Calculated properties

Q: What does r2SCAN give for a (02-21)-oriented surface of ZrTe<sub>2</sub> (space group P-3m1) (slab: large)?
A: The DFT-r2SCAN adsorption energy of atomic fluorine is -1.70 eV.

Q: What does r2SCAN give for the (0001) surface of Ti6Mo9CuZnGe4C12 (space group P3) (slab: large)?
A: The DFT-r2SCAN adsorption energy of atomic fluorine is -0.72 eV.

Q: What does r2SCAN give for a (001)-oriented surface of ZnZr<sub>4</sub>Sn<sub>3</sub>Te<sub>4</sub> (space group P-42m) (slab: large)?
A: The DFT-r2SCAN adsorption energy of atomic fluorine is -0.91 eV.

Task: estimate the r2SCAN result for a (001)-oriented surface of Ta<sub>4</sub>Co<sub>3</sub>Au<sub>2</sub> (space group I4/mcm).
Answer: DFT-r2SCAN adsorption energy of atomic fluorine -0.98 eV

Task: estimate the r2SCAN result for a (001)-oriented surface of TiGeBi (space group P4/nmm) (slab: large).
Answer: DFT-r2SCAN adsorption energy of atomic fluorine -0.42 eV

Task: estimate the r2SCAN result for a (11-1)-oriented surface of Co<sub>2</sub>Ge<sub>3</sub> (space group C2/c).
Answer: DFT-r2SCAN adsorption energy of atomic fluorine -0.74 eV

Q: What does r2SCAN give for the (310) surface of WAl12 (space group Im-3) (slab: large)?
A: The DFT-r2SCAN adsorption energy of atomic fluorine is -1.84 eV.

Q: What does r2SCAN give for the (001) surface of Mo6ZnGa5C3 (space group Cmc21) (slab: large)?
A: The DFT-r2SCAN adsorption energy of atomic fluorine is -1.36 eV.

Task: estimate the r2SCAN result for a (001)-oriented surface of VRu<sub>3</sub> (space group P2<sub>1</sub>/m) (slab: large).
Answer: DFT-r2SCAN adsorption energy of atomic fluorine -0.47 eV

Q: What does r2SCAN give for the (001) surface of GaZr4Sn3Te2Se2 (space group P-42m) (slab: large)?
A: The DFT-r2SCAN adsorption energy of atomic fluorine is -0.84 eV.

Task: estimate the r2SCAN result for a (001)-oriented surface of NiCo<sub>4</sub>Te<sub>10</sub> (space group C2/m) (slab: large).
Answer: DFT-r2SCAN adsorption energy of atomic fluorine 0.20 eV

Q: What does r2SCAN give for a (11-20)-oriented surface of FeGa (space group R-3m)?
A: The DFT-r2SCAN adsorption energy of atomic fluorine is -0.85 eV.

Task: estimate the r2SCAN result for a (100)-oriented surface of Ti<sub>2</sub>V<sub>2</sub>Mo<sub>6</sub>ZnGe<sub>3</sub>C<sub>8</sub> (space group Aem2) (slab: large).
Answer: DFT-r2SCAN adsorption energy of atomic fluorine -0.31 eV

Q: What does r2SCAN give for the (0001) surface of Mo2GeCAs (space group P3m1) (slab: large)?
A: The DFT-r2SCAN adsorption energy of atomic fluorine is -0.42 eV.

Task: estimate the r2SCAN result for a (111)-oriented surface of HfIn (space group Cmcm) (slab: large).
Answer: DFT-r2SCAN adsorption energy of atomic fluorine -2.48 eV

Task: estimate the r2SCAN result for a (0001)-oriented surface of Ti<sub>3</sub>Hg<sub>2</sub>C<sub>2</sub> (space group R-3m) (slab: large).
Answer: DFT-r2SCAN adsorption energy of atomic fluorine -0.30 eV

Task: estimate the r2SCAN result for a (100)-oriented surface of Ta<sub>4</sub>C<sub>3</sub> (space group Pm-3m) (slab: large).
Answer: DFT-r2SCAN adsorption energy of atomic fluorine -2.01 eV

Q: What does r2SCAN give for a (0001)-oriented surface of Ir<sub>2</sub>Nb<sub>9</sub>N<sub>8</sub> (space group R3m)?
A: The DFT-r2SCAN adsorption energy of atomic fluorine is 0.32 eV.

Task: estimate the r2SCAN result for a (001)-oriented surface of tetragonal MoB (slab: large).
Answer: DFT-r2SCAN adsorption energy of atomic fluorine -0.83 eV

Task: estimate the r2SCAN result for a (001)-oriented surface of NiCo<sub>3</sub>Te<sub>8</sub> (space group P2/m) (slab: large).
Answer: DFT-r2SCAN adsorption energy of atomic fluorine 0.28 eV

Task: estimate the r2SCAN result for a (001)-oriented surface of GaZr<sub>4</sub>Sn<sub>3</sub>Te<sub>4</sub> (space group P-42m) (slab: large).
Answer: DFT-r2SCAN adsorption energy of atomic fluorine -0.89 eV

Task: estimate the r2SCAN result for a (0001)-oriented surface of kagome FeGe (slab: large).
Answer: DFT-r2SCAN adsorption energy of atomic fluorine -0.80 eV

Q: What does r2SCAN give for ScHfAu<sub>4</sub> (space group Cmmm) (slab: large)?
A: The DFT-r2SCAN adsorption energy of atomic fluorine is -2.30 eV.

Task: estimate the r2SCAN result for a (01-15)-oriented surface of Ni<sub>2</sub>Pt<sub>3</sub> (space group R-3m) (slab: large).
Answer: DFT-r2SCAN adsorption energy of atomic fluorine -0.04 eV

Q: What does r2SCAN give for a (001)-oriented surface of Ni<sub>3</sub>Sn<sub>4</sub> (space group C2/m)?
A: The DFT-r2SCAN adsorption energy of atomic fluorine is -0.60 eV.

Q: What does r2SCAN give for a (010)-oriented surface of LiCu<sub>6</sub>O<sub>8</sub> (space group Pc)?
A: The DFT-r2SCAN adsorption energy of atomic fluorine is 0.81 eV.

Q: What does r2SCAN give for a (001)-oriented surface of Co<sub>21</sub>PdAl<sub>17</sub>Te<sub>2</sub> (space group I4mm) (slab: large)?
A: The DFT-r2SCAN adsorption energy of atomic fluorine is 0.65 eV.

Task: estimate the r2SCAN result for the (0001) surface of Ni2Pt2H (space group R-3m) (slab: large).
Answer: DFT-r2SCAN adsorption energy of atomic fluorine 1.02 eV

Task: estimate the r2SCAN result for the (40-1) surface of Mn5Al8 (space group C2/m).
Answer: DFT-r2SCAN adsorption energy of atomic fluorine -2.17 eV

Task: estimate the r2SCAN result for a (0001)-oriented surface of Pd<sub>2</sub>Ti<sub>4</sub>N<sub>3</sub> (space group P-3m1) (slab: large).
Answer: DFT-r2SCAN adsorption energy of atomic fluorine -0.05 eV

Task: estimate the r2SCAN result for a (001)-oriented surface of Mo<sub>2</sub>IrPt (space group Pmma) (slab: large).
Answer: DFT-r2SCAN adsorption energy of atomic fluorine -0.68 eV

Task: estimate the r2SCAN result for a (10-17)-oriented surface of FeTiN<sub>2</sub> (space group R-3m) (slab: large).
Answer: DFT-r2SCAN adsorption energy of atomic fluorine -1.92 eV